Calculated properties

| crystal | symmetry | case | functional | calculated energy band gap [eV] |
|---|---|---|---|---|
| SrCdBiF | P4/nmm | +2% [110] uniaxial strain | hybrid DFT (HSE06) | 0.86 |